DFT results

## bare WC(0001), ending in W, ordered monolayer of the thiol C8H18S (R-SH → RS* + ½ H2, R = octyl), 5.47 molecules per nm², 2 per cell
BEEF-vdW on rev-vdW-DF2 geometries results
remark: not checked against measurements
SAM formation energy per molecule vs the unfunctionalized surface and gas-phase precursor (negative if exothermic): -2.12 eV
WF of the uncoated surface: 5.09 eV

## monoclinic ZrO2 (#14), Al_Zr–Ta_Zr, net charge 0 e
r²SCAN results
QTAIM charge of a single O atom 3.8 Å away from the defect centre: -1.33 e
QTAIM charge of a single Zr atom 4.3 Å away from the defect centre: 2.66 e